Calculated properties

| Formula | Case | Functional | Remark | Result |
|---|---|---|---|---|
| MoH2(cyclo[CCHCHCHCH])Cp adsorbed on Si-terminated tetragonal MoSi2(112) | - | RPBE//rev-vdW-DF2 | the same calculation in rev-vdW-DF2 missed its lab check | formation energy w.r.t. Mo(s) + CH4(g) + H2(g) 12.87 eV |
| Mo2N(001) slab (β phase, Mo/N termination) with CH3CH2CH adsorbed | - | RPBE//rev-vdW-DF2 | the same calculation in rev-vdW-DF2 missed its lab check | energy of formation from CH4(g) and H2(g) 2.82 eV |
| CCC adsorbed on Rh(211) | - | r²SCAN+rVV10//rev-vdW-DF2 | the same calculation in rev-vdW-DF2 missed its lab check; the slab's lower magnetic state isn't used | energy of formation from CH4(g) and H2(g) 4.65 eV |
| TiF2 adsorbed on Al-terminated γ-TiAl(110) | - | rev-vdW-DF2 | this method missed its lab check | formation energy w.r.t. Ti(s) + HF(g) + H2(g) -3.95 eV |
| adsorbed CH3CCHC(CH2)O on Sc–Si-terminated ScSi(010) (lattice constants ordered c < a < b) | - | RPBE//rev-vdW-DF2 | the same calculation in rev-vdW-DF2 missed its lab check | reaction energy to form it from the gases CH4, H2O and H2 5.48 eV |
| interstitial O in amorphous In-Zn oxide (In:Zn = 5:1) | at a site where it rests at charge 0 as a peroxide ion, with O bonded to In at 2.19 Å, In at 2.26 Å, In at 2.37 Å, and O bonded to In at 2.18 Å, Zn at 2.20 Å, In at 2.23 Å, Fermi level at the conduction band minimum, against ½O2 | DD-PBE0 | a learned potential made the glass; not checked against measurements, and a related check on crystals missed; one site in one model | defect formation energy E^f[X^q] for q = 0 0.65 eV; defect formation energy E^f[X^q] for q = -2 -0.95 eV |
| O vacancy near the nitrided SiO2/4H-SiC interface (polar faces) | 2.3 Å into the amorphous SiO2 from interface 2, the C face, (000-1), of 4H-SiC against nitrided SiO2, at a site bonded to 2 Si, Fermi level at the VBM of 4H-SiC, against O2 molecules | HSE06 hybrid DFT | one site in one model; not checked against measurements | E^f (q = +1) 4.94 eV; E^f (q = 0) 5.58 eV |
| interstitial O in a-InGaZnO4 at a reduced density of 4.75 g/cm³ | at a site where it rests at charge 0 as a peroxide ion, with O bonded to Zn at 1.95 Å, In at 2.15 Å, and O bonded to Zn at 2.12 Å, In at 2.29 Å, In at 2.31 Å, Fermi level at the conduction band minimum, against ½O2 | HSE06 hybrid DFT | a learned potential made the glass; not checked against measurements, and a related check on crystals missed; one site in one model | defect formation energy E^f[X^q] for q = 0 0.96 eV; defect formation energy E^f[X^q] for q = -2 -1.16 eV |
| +2 charged peroxide defect (self-trapped holes) in amorphous indium gallium zinc oxide (In:Ga:Zn = 3:1:1) | on atoms within a few Å of an O site at the top of the valence band, originally bonded to Zn at 1.96 Å, In at 1.99 Å, In at 2.23 Å, Fermi level at the conduction band minimum, against the perfect film | DD-PBE0 | a learned potential made the glass; not checked against measurements, and a related check on crystals missed; one site in one model | defect formation energy E^f[X^q] for q = +2 3.33 eV |
| O-site N dopant in amorphous InGaZnO (In/Ga/Zn = 5/1/6) | at an O site originally bonded to Ga at 1.84 Å, In at 2.06 Å, In at 2.16 Å, Fermi level at the conduction band minimum, against ½N2 and ½O2 | HSE06 hybrid DFT | a learned potential made the glass; not checked against measurements, and a related check on crystals missed; one site in one model | defect formation energy E^f[X^q] for q = +1 5.75 eV; defect formation energy E^f[X^q] for q = -1 3.95 eV |
| missing O atom near the interface of Al2O3 with 4H-SiC(0001) | 3.1 Å into the amorphous Al2O3 from interface 2, the C face, (000-1), of 4H-SiC against Al2O3, at a site bonded to 3 Al, Fermi level at the VBM of 4H-SiC, against O2 molecules | HISS | one site in one model; a nearby site is lower; a lower state of another sort isn't counted; not checked against measurements | E^f (q = 0) 5.95 eV |
| Al(CH3CH(CH2)CH3)Cp adsorbed on Al/Co-terminated CoAl(110) | - | RPBE//rev-vdW-DF2 | the same calculation in rev-vdW-DF2 missed its lab check; the program warned about an electronic state | formation energy w.r.t. Al(s) + CH4(g) + H2(g) 8.36 eV |